First-principles data

amorphous In-Ga-Zn-O (In:Ga:Zn = 1:4:1), O atom (of those within 4 Å) whose 1s level changes most at an O vacancy (charge +2); r2SCAN (remark: such values missed their lab check; a learned potential made the glass; most sites include a lasting rearrangement of the glass); 3-site mean of the magnitude of C_Q = eQV_zz/h for O-17 bound to 1 Ga and 2 Zn: 4.30 MHz; 3-site mean of the magnitude of C_Q = eQV_zz/h for O-17 bound to 2 In and 2 Ga: 2.79 MHz; 5-site mean of the magnitude of C_Q = eQV_zz/h for O-17 bound to 1 In and 2 Ga: 5.10 MHz; mean abs(C_Q) of ¹⁷O over 3 sites coordinated by 1 In, 1 Ga and 1 Zn: 5.51 MHz
amorphous InGaZnO4, hydroxyl's O at interstitial H (charge +1); LAK on r²SCAN geometries (remark: such values missed their lab check; a learned potential made the glass; some sites aren't minima in HSE06; some sites include a lasting rearrangement of the glass); absolute value of C_Q(¹⁷O), averaged over 66 sites: 5.79 MHz; lowest absolute value of C_Q(¹⁷O) across 66 sites: 3.58 MHz; highest absolute value of C_Q(¹⁷O) across 66 sites: 7.76 MHz; 1σ spread in the magnitude of C_Q(¹⁷O) across 66 sites: 0.87 MHz